{"compound": "Li/In co-substituted ZnO in the layered hexagonal phase, kept flat, with cation-site fractions of 25% and 25%, respectively", "system": "zero external stress, random alloy modelled by one Zn24Li12In12O48 SQS", "method": "r2SCAN+rVV10", "effective coordination number of Zn": 4.2, "mean bond length at Zn sites [angstrom]": 2.014, "effective coordination number of Li": 3.9, "mean bond length at Li sites [angstrom]": 2.029, "effective coordination number of In": 4.7, "mean bond length at In sites [angstrom]": 2.114}
{"compound": "perovskite SrZrO3:Zn,Nb (1 Zn_Zr + 2 Nb_Zr per 8 f.u.)", "system": "lowest-energy config. found, stress = 0, SG P-1", "method": "r2SCAN+rVV10", "remark": "not checked against measurements", "effective coordination number of Zn": 5.8, "maximum Zn displacement from the ideal position [angstrom]": 0.00, "average distance from Nb to its bonded neighbors [angstrom]": 1.988, "shortest Nb–X bond (X = any bonded atom) [angstrom]": 1.944, "effective coordination number of Nb": 5.9, "maximum Nb displacement from the ideal position [angstrom]": 0.00}
{"compound": "layered hexagonal (held flat) ZnO with Zr on 4.17% of the cation sites and compensating vacancies on 4.17% of the cation sites", "system": "stress-free, one quasi-random Zn44Zr2O48 cell", "method": "r2SCAN+rVV10", "effective coordination number of Zn": 4.3, "mean bond length at Zn sites [angstrom]": 2.018, "effective coordination number of Zr": 4.5, "mean bond length at Zr sites [angstrom]": 2.017, "effective coordination number of O": 4.2, "mean bond length at O sites [angstrom]": 2.019}
{"compound": "zinc blende ZnO with Mn on 8.33% of the cation sites", "system": "stress-free, one quasi-random Zn44Mn4O48 cell", "method": "r2SCAN+rVV10", "effective coordination number of Zn": 4.0, "mean bond length at Zn sites [angstrom]": 1.967, "effective coordination number of Mn": 4.0, "mean bond length at Mn sites [angstrom]": 2.029, "effective coordination number of O": 4.0, "mean bond length at O sites [angstrom]": 1.971}
{"compound": "rock-salt ZnO doped with 16.7 at.% Ca (cation basis)", "system": "zero external stress, random alloy modelled by one Zn40Ca8O48 SQS", "method": "r2SCAN+rVV10", "effective coordination number of Zn": 5.8, "mean bond length at Zn sites [angstrom]": 2.142, "effective coordination number of Ca": 5.9, "mean bond length at Ca sites [angstrom]": 2.272, "effective coordination number of O": 5.8, "mean bond length at O sites [angstrom]": 2.159}
{"compound": "Li/Sc co-substituted ZnO in the layered hexagonal phase, kept flat, with cation-site fractions of 16.7% and 16.7%, respectively", "system": "zero external stress, random alloy modelled by one Zn32Li8Sc8O48 SQS", "method": "r2SCAN+rVV10", "effective coordination number of Zn": 4.4, "mean bond length at Zn sites [angstrom]": 2.023, "effective coordination number of Li": 4.3, "mean bond length at Li sites [angstrom]": 2.051, "effective coordination number of Sc": 4.7, "mean bond length at Sc sites [angstrom]": 2.034}